First-principles data

When rhabdophane-type NdO4P (absolute temperature 600 K) is calculated with r²SCAN, the force from third-order IFCs as % of that from second-order IFCs at classical thermal displacements is 18, the percentage of the inverse lifetime of heat-carrying phonons due to four-phonon collisions is 14 and the percentage of lattice thermal conductivity from wave-like tunnelling is 14.
When tetragonal BiCrGaO6 (P42nm) (absolute temperature 600 K) is calculated with r²SCAN, the force from third-order IFCs as % of that from second-order IFCs at classical thermal displacements is 20, the percentage of the inverse lifetime of heat-carrying phonons due to four-phonon collisions is 7 and the percentage of lattice thermal conductivity from wave-like tunnelling is 18.